* SiH2(NEt2)2 adsorbed on TiN(111), with a full layer of O in the places of the next N, molecular adsorbate, areal density 0.68 nm⁻²: vdW-DF2 (remark: an idealized termination; at best metastable, as a reacted form is lower in r2SCAN+rVV10; a bond of the surface opens) closest bonding distance of adsorbate N to surface Ti 2.18 angstrom